Simulation summary

Formula  System  Method  Remark  In 3d core-level binding energy shift relative to the In average in the defect-free film [eV]
amorphous In2O3  In atom (neighbours O at 2.13, 2.15, 2.16 and 2.17 Å; H at 1.89 Å; nearest metal In at 3.25 Å; 1.89 Å from the defect) at an O vacancy holding two H (charge 0; as two H on metals; the missing O was bonded to 4 In; nearest metals In at 2.1 Å, In at 2.4 Å, In at 2.7 Å, In at 2.8 Å and In at 3.5 Å)  r²SCAN ΔSCF  not checked against measurements; a learned potential made the glass; includes a lasting rearrangement of the glass  0.55